Computed values

r2SCAN run on amorphous InGaZnO₄ cooled from the melt at 3 K/ps, In atom (bonded to 5 O; to 6 O without the defect; 3.53 Å from the defect) at interstitial H (charge +1; as a hydroxyl; nearest metals Zn at 2.5 Å, In at 2.6 Å, Ga at 2.9 Å, Zn at 2.9 Å and Zn at 3.1 Å) (remark: not checked against measurements; a learned potential made the glass; includes a lasting rearrangement of the glass; without the cell's charged background, about 0.2 eV higher per unit of positive charge; with the core hole its sign may differ) finished: In 1s binding energy shift in the initial-state approximation, relative to the In mean in the pristine film = 0.14 eV, In 1s BE shift (initial state only, same atom, defective minus pristine) = 0.04 eV
PBE0-D3(BJ)//ωB97X-D3(BJ) run on silylation channel of the gas-phase SiCl₄ + SiH₄ reaction leading to SiH₃SiCl₃ + HCl (remark: not checked against measurements) finished: singlet TS enthalpy relative to isolated reactants (T = 298 K) = 240.5 kJ mol⁻¹
r2SCAN run on Al₃Ni (Pnma), Al-on-Ni antisite (Al_Ni) finished: ΔV_rel, 192-site supercell = 12.4 Å³, minimum interatomic distance between the defect atom and Al = 2.53 angstrom, displacement of the Al defect atom from its site center = 0.08 angstrom
binary-encounter-Bethe (BEB) theory on Hartree-Fock orbitals with an ωB97M-V threshold run on gaseous AlCl(NH3), name: amminechloroaluminium (remark: not checked against measurements) finished: total electron ionization cross section at 50 eV = 10.0 Å², total electron ionization cross section at 70 eV = 10.1 Å², total electron ionization cross section at 100 eV = 9.37 Å², total electron ionization cross section at 200 eV = 7.01 Å², total electron ionization cross section at 500 eV = 3.95 Å², total electron ionization cross section at 1000 eV = 2.35 Å²
r2SCAN+rVV10 with HSE06 band edges run on wurtzite cadmium sulfide, substitutional Li on the Cd site (Li_Cd), in the growth that favours it most, with chemical potentials relative to the elements of -2.27 eV for Li and -1.57 eV for Cd (remark: not checked against measurements) finished: formation energy E_f of the defect with charge +1 for a Fermi level at the top of the valence band = 1.11 eV, formation energy E_f of the defect with charge -1 for a Fermi level at the top of the valence band = 1.57 eV, defect formation energy at mid-gap = 0.46 eV
transition-state theory on optB88-vdW//r2SCAN+rVV10 run on bare Co(0001), reaction Ru(EtCp)2 → Ru(EtCp)* + EtCp* (Ru(EtCp)2 = bis(ethylcyclopentadienyl)ruthenium), 0.84 nm² cell, gas at 10 Pa (remark: r2SCAN+rVV10 missed its lab check on sticking probabilities; a higher saddle may lie on the way; a lower, reacted state exists; crowded by its periodic images; the product can fall back, so it assumes a further step that takes 1 s) finished: base-10 logarithm of the per-site net rate in s⁻¹ at 150 °C, assuming no competing reactions = 4.0, base-10 logarithm of the per-site net rate in s⁻¹ at 250 °C, assuming no competing reactions = 3.5, base-10 logarithm of the per-site net rate in s⁻¹ at 350 °C, assuming no competing reactions = 2.7, base-10 logarithm of the per-site net rate in s⁻¹ at 450 °C, assuming no competing reactions = 1.0
r2SCAN on HSE06 geometries run on alpha-quartz SiO2 (P3221), interstitial Fe, charge +2, spin 2, about C1 symmetry, nucleus: Si with 4 O at 1.58 to 1.67 Å, 2.85 Å from the atom with the most spin, mean of 2 alike (remark: the isotropic part lacks core polarization) finished: ²⁹Si isotropic hyperfine coupling constant = -0.45 MHz, ²⁹Si anisotropic hyperfine parameter b (with A∥ = a + 2b) = -0.65 MHz
HSE06 on r2SCAN geometries run on amorphous In-Ga oxide (In:Ga = 1:5), O atom (neighbours Ga at 1.84 Å (which has 4 O), Ga at 1.92 Å (6 O), In at 2.14 Å (6 O); 2.31 Å from the defect) at interstitial H (charge 0; as H on metal; nearest metals Ga at 2.2 Å, In at 2.8 Å, Ga at 2.8 Å, Ga at 3.0 Å and Ga at 3.1 Å) (remark: a learned potential made the glass; the structure isn't a minimum in HSE06; this form is never the stable one in HSE06) finished: ¹⁷O isotropic hyperfine coupling constant = -28.1 MHz, smallest-magnitude ¹⁷O A-tensor principal component = -19.5 MHz, ¹⁷O hyperfine coupling Ayy (intermediate-magnitude principal value) = -19.5 MHz, ¹⁷O HFC tensor principal value of greatest magnitude = -45.2 MHz
r2SCAN+rVV10 run on borosilicate glass (BSG) with 4 B atoms per 15 Si atoms (Si₃₀B₈O₇₂ cell), reaction Si-O + H2O → Si-OH + H-O of one molecule with one Si-O bond, at one 1.63 Å bond picked for a low transition state and for a low product, with the attacked Si bonded to 4 O, and the leaving O to 1 B and 1 Si at an angle of 137° to the bond, at the transition state (remark: the glass is a bond-switching model) finished: ν_imag (rest of the glass frozen) = 542 cm^-1, distance between the attacked Si and the leaving O = 1.99 angstrom, separation between the Si under attack and the incoming molecule's O = 1.78 angstrom, distance between the O of the molecule and the transferred H = 1.09 angstrom, distance between the leaving O and the transferred H = 1.38 angstrom
scalar-relativistic LDA run on isolated K⁰–Y⁰ atom pair, lowest electronic state found, classical scattering by the repulsive part of the potential, by centre-of-mass energy (remark: not checked against measurements) finished: MTCS at 100 eV = 4.33 Å², MTCS at 300 eV = 2.53 Å², MTCS at 1000 eV = 1.25 Å², MTCS at 3000 eV = 0.597 Å²
LAK on r2SCAN geometries run on amorphous In-Ga-Zn oxide (In:Ga:Zn = 5:1:6), Zn atom (bonded to 3 O; 3.04 Å from the defect) at an O vacancy holding one H (charge -1; as H on metal; the missing O was bonded to 1 In, 1 Ga and 1 Zn; nearest metals Ga at 1.8 Å, Zn at 2.1 Å, In at 2.7 Å, In at 3.0 Å and Zn at 3.0 Å) (remark: such values missed their lab check; a learned potential made the glass; it may ionize in a larger cell; metals trap two of the electrons, and in HSE06 such forms are almost never as stable as charge +1; includes a lasting rearrangement of the glass) finished: ⁶⁷Zn C_Q = 33.7 MHz
r2SCAN run on rutile tin dioxide, B in an interstitial position (Bᵢ) finished: net atomic charge of B from Bader analysis, defect charge state +3 = 2.41 e
rev-vdW-DF2//r2SCAN+rVV10 run on pristine Pt(111), reaction Ru(chd)(CO)3 → C9H7O3Ru* + H* (by C-H scission; Ru(chd)(CO)3 = tricarbonyl(1,3-cyclohexadiene)ruthenium), 1.07 nm² cell (remark: r2SCAN+rVV10 missed its lab check on barriers; its electronic state is in doubt) finished: TS energy relative to separated reactants = -1.89 eV
HSE06 run on hafnium silicate (I4₁/amd), substitutional Al on the Hf site (Al_Hf) (remark: not checked against measurements) finished: most positive stable charge state = 1 e, minimum stable charge state = -1 e
ωB97M-V//PBE0-D3(BJ) run on gas-phase reaction AsH2(tBu) + HF → AsH(tBu)F + H2 finished: 298 K reaction enthalpy = -2.9 kJ mol⁻¹, ΔGr at 298 K and 1 bar = 2 kJ mol⁻¹, ΔGr at 500 K and 1 bar = 6 kJ mol⁻¹, ΔGr at 700 K and 1 bar = 10 kJ mol⁻¹
HSE06 run on amorphous indium gallium zinc oxide (In:Ga:Zn = 1:3:2 in atomic ratio) with interstitial oxygen, at a site where it rests at charge 0 as a peroxide ion, with O bonded to Zn at 1.98 Å, Zn at 2.07 Å, and O bonded to Ga at 1.85 Å, Ga at 2.13 Å (remark: a learned potential made the glass; not checked against measurements, and a related check on crystals missed; the RPA puts such levels lower in energy; one site in one model; includes a lasting rearrangement of the glass) finished: E_CBM - E(0/2-) = 1.14 eV